Crystal & Symmetry & System & Theory & Substitution energy E$_{sub}$ [eV] \\
\hline
WMoS2Se2 & P-6m2 & Sc substituting for W, 1 in 4 & MACE-MPA-0+D3(BJ) (machine-learned potential) & -1.12 \\